First-principles data

Formula & Case & Functional & Remark & Result \\
\hline
OH-terminated AlN(0001) with H$_2$O replacing OH on one in four of the top Al atoms & N atom (in NH4, which has no bond to the surface; bonded to 4 H; donating 3 H bonds to O) of reacted NH3 (turned into NH4 (with H from the slab, with no bond to the surface)), coverage 1.00 × 10¹⁴ cm⁻² & PBEsol ΔSCF on r2SCAN+rVV10 geometries & not checked against measurements; the slab has an unscreened polarization field; the surface is metastable, as it has a lower form; other products may be lower & E$_B$(N 1s) − E$_B$(N 1s of N bonded to 3 H in gas-phase NH$_3$) 0.33 eV \\
amorphous HfO$_2$ surface with OH at an areal density of 6.7 nm⁻² & N atom (in C12H29N3Ta; bonded to C and Ta) of the adsorbed product of the step O-H* + Ta(NtBu)(NEt2)3 → O-Ta(NtBu)(NEt2)2* + HNEt2, coverage 0.84 × 10¹⁴ cm⁻² & r2SCAN ΔSCF on r2SCAN+rVV10 geometries & not checked against measurements; one small patch, and a learned potential made the glass; the product may have lower forms & core-level N 1s binding-energy shift (relative to N bonded to C and Ta in gaseous Ta(NtBu)(NEt2)3) -0.70 eV; initial-state part of the N 1s shift (relative to N bonded to C and Ta in gaseous Ta(NtBu)(NEt2)3) 0.05 eV; final-state (screening) part of the N 1s shift (relative to N bonded to C and Ta in gaseous Ta(NtBu)(NEt2)3) -0.75 eV \\